DFT results

Mg at the Σ5 (210)[001] symmetric tilt grain boundary in fcc Ir, replacing Ir, 1.21 solute atoms per nm² / PBEsol + Landauer transport (remark: the same calculation in r2SCAN missed its lab check on pure metals' clean boundaries; may not be converged) / additional specific resistance due to the solute: 0.071 fΩ m² / specific resistance: 0.519 fΩ m² / mean electron reflectivity: 51.8 % / Landauer conductance per unit area: 0.9969 ×10¹⁵ S/m²
gaseous Y(EtCp), name: (ethylcyclopentadienyl)yttrium / ωB97M-V//ωB97X-D3(BJ) (remark: a ground state's spin is unsure) / ground-state 2S + 1 value: 1